DFT results

Task: estimate the phonons alone in r2SCAN, at 300 K result for Sr2PdIn3 (Cm, No. 8).
Answer: r2SCAN electron mean free path at 300 K, including any spin-orbit correction 12.4 nm and resistivity due to phonon scattering at 300 K, calculated with the r2SCAN functional and any correction for spin-orbit interaction 30.18 μΩ cm

Task: estimate the phonons alone in r2SCAN, at 300 K result for Ti2InN (P6_3/mmc, No. 194).
Answer: r2SCAN electron mean free path at 300 K, including any spin-orbit correction 6.5 nm and resistivity due to phonon scattering at 300 K, calculated with the r2SCAN functional and any correction for spin-orbit interaction 33.76 μΩ cm

Task: estimate the the Boltzmann equation for a metal (on r2SCAN's electron-phonon coupling, with PBEsol's spin-orbit correction) result for AgSnSe2 (silver tin diselenide) (R-3m, No. 166).
Answer: r2SCAN electron mean free path at 300 K, including any spin-orbit correction 6.2 nm, resistivity due to phonon scattering at 300 K, calculated with the r2SCAN functional and any correction for spin-orbit interaction 33.90 μΩ cm, 300 K resistivity of 8-nm-wide square nanowires from r2SCAN, corrected for spin-orbit interaction where applicable 56.8 μΩ cm, Drude transport lifetime τ_tr at T = 300 K 6.31 fs, ρ_max/ρ_min over directions (r2SCAN, SOC-corrected where applicable) 1.17 and minimum over directions of the phonon-limited resistivity ρ at 300 K (r2SCAN, with SOC correction if any) 32.22 μΩ cm

Task: estimate the phonons alone in r2SCAN, at 300 K result for Rh7B3 (P6_3mc, No. 186).
Answer: r2SCAN electron mean free path at 300 K, including any spin-orbit correction 1.4 nm and phonon contribution to the electrical resistivity at 300 K 109.31 μΩ cm
Measurements on it find a resistivity of 88 μΩ cm (293 K).

Q: What does phonons alone in r2SCAN, at 300 K give for CaRhIn (Pnma, No. 62)?
A: The r2SCAN electron mean free path at 300 K, including any spin-orbit correction is 9.1 nm and the phonon contribution to the electrical resistivity at 300 K is 18.53 μΩ cm.

Task: estimate the phonons alone in r2SCAN, at 300 K result for Nb3Rh7 (C2/m, No. 12).
Answer: r2SCAN electron mean free path at 300 K, including any spin-orbit correction 5.5 nm and resistivity due to phonon scattering at 300 K, calculated with the r2SCAN functional and any correction for spin-orbit interaction 28.77 μΩ cm

Q: What does the Boltzmann equation for a metal (on r2SCAN's electron-phonon coupling, with PBEsol's spin-orbit correction) give for Ta4Ru (I4/m, No. 87)?
A: The r2SCAN electron mean free path at 300 K, including any spin-orbit correction is 9.7 nm, the resistivity due to phonon scattering at 300 K, calculated with the r2SCAN functional and any correction for spin-orbit interaction is 13.61 μΩ cm, the 300 K resistivity of 8-nm-wide square nanowires from r2SCAN, corrected for spin-orbit interaction where applicable is 20.8 μΩ cm, the Drude transport lifetime τ_tr at T = 300 K is 14.09 fs, the ρ_max/ρ_min over directions (r2SCAN, SOC-corrected where applicable) is 1.61 and the minimum over directions of the phonon-limited resistivity ρ at 300 K (r2SCAN, with SOC correction if any) is 10.17 μΩ cm.

Q: What does phonons alone in r2SCAN, at 300 K give for LiBa2Cu (P6_3/mmc, No. 194) (remark: relaxed again to a volume 8% larger than its try's)?
A: The r2SCAN electron mean free path at 300 K, including any spin-orbit correction is 8.3 nm and the phonon contribution to the electrical resistivity at 300 K is 63.10 μΩ cm.

Q: What does phonons alone in r2SCAN, at 300 K give for Mo2GaC MAX phase?
A: The r2SCAN electron mean free path at 300 K, including any spin-orbit correction is 3.2 nm and the phonon contribution to the electrical resistivity at 300 K is 31.70 μΩ cm.

Q: What does phonons alone in r2SCAN, at 300 K give for YZr4Ru5 (P4/mmm, No. 123)?
A: The r2SCAN electron mean free path at 300 K, including any spin-orbit correction is 33.8 nm and the phonon contribution to the electrical resistivity at 300 K is 6.10 μΩ cm.

Task: estimate the the Boltzmann equation for a metal (on r2SCAN's electron-phonon coupling, with PBEsol's spin-orbit correction) result for Ag2CuSbTe4 (I-42m).
Answer: r2SCAN electron mean free path at 300 K, including any spin-orbit correction 5.6 nm, resistivity due to phonon scattering at 300 K, calculated with the r2SCAN functional and any correction for spin-orbit interaction 135.68 μΩ cm, 300 K resistivity of 8-nm-wide square nanowires from r2SCAN, corrected for spin-orbit interaction where applicable 178.6 μΩ cm, Drude transport lifetime τ_tr at T = 300 K 15.6 fs, ρ_max/ρ_min over directions (r2SCAN, SOC-corrected where applicable) 1.70 and minimum over directions of the phonon-limited resistivity ρ at 300 K (r2SCAN, with SOC correction if any) 117.00 μΩ cm

Q: What does phonons alone in r2SCAN, at 300 K give for BaLaRh4 (F-43m, No. 216)?
A: The r2SCAN electron mean free path at 300 K, including any spin-orbit correction is 4.3 nm and the phonon contribution to the electrical resistivity at 300 K is 36.86 μΩ cm.

Q: What does the Boltzmann equation for a metal (on r2SCAN's electron-phonon coupling, with PBEsol's spin-orbit correction) give for CsIr2P2 (I4/mmm, No. 139)?
A: The r2SCAN electron mean free path at 300 K, including any spin-orbit correction is 13.1 nm, the resistivity due to phonon scattering at 300 K, calculated with the r2SCAN functional and any correction for spin-orbit interaction is 22.73 μΩ cm, the 300 K resistivity of 8-nm-wide square nanowires from r2SCAN, corrected for spin-orbit interaction where applicable is 36.9 μΩ cm, the Drude transport lifetime τ_tr at T = 300 K is 19.3 fs, the ρ_max/ρ_min over directions (r2SCAN, SOC-corrected where applicable) is 9.46 and the minimum over directions of the phonon-limited resistivity ρ at 300 K (r2SCAN, with SOC correction if any) is 15.96 μΩ cm.

Task: estimate the phonons alone in r2SCAN, at 300 K result for MoN (P63/mmc).
Answer: r2SCAN electron mean free path at 300 K, including any spin-orbit correction 4.5 nm and resistivity due to phonon scattering at 300 K, calculated with the r2SCAN functional and any correction for spin-orbit interaction 18.77 μΩ cm

Task: estimate the the Boltzmann equation for a metal (on r2SCAN's electron-phonon coupling, with PBEsol's spin-orbit correction) result for Ti2MoPb (P4/mmm, No. 123).
Answer: r2SCAN electron mean free path at 300 K, including any spin-orbit correction 5.1 nm, resistivity due to phonon scattering at 300 K, calculated with the r2SCAN functional and any correction for spin-orbit interaction 42.33 μΩ cm, 300 K resistivity of 8-nm-wide square nanowires from r2SCAN, corrected for spin-orbit interaction where applicable 49.8 μΩ cm, τ_Drude (300 K, r2SCAN, SOC-corrected where applicable) 12.0 fs, ρ_max/ρ_min over directions (r2SCAN, SOC-corrected where applicable) 1.33 and minimum over directions of the phonon-limited resistivity ρ at 300 K (r2SCAN, with SOC correction if any) 35.41 μΩ cm

Task: estimate the the Boltzmann equation for a metal (on r2SCAN's electron-phonon coupling, with PBEsol's spin-orbit correction) result for Ta4SiB (P4/mcc).
Answer: r2SCAN electron mean free path at 300 K, including any spin-orbit correction 7.0 nm, resistivity due to phonon scattering at 300 K, calculated with the r2SCAN functional and any correction for spin-orbit interaction 28.51 μΩ cm, 300 K resistivity of 8-nm-wide square nanowires from r2SCAN, corrected for spin-orbit interaction where applicable 25.7 μΩ cm, Drude transport lifetime τ_tr at T = 300 K 14.0 fs, ρ_max/ρ_min over directions (r2SCAN, SOC-corrected where applicable) 2.43 and minimum over directions of the phonon-limited resistivity ρ at 300 K (r2SCAN, with SOC correction if any) 17.34 μΩ cm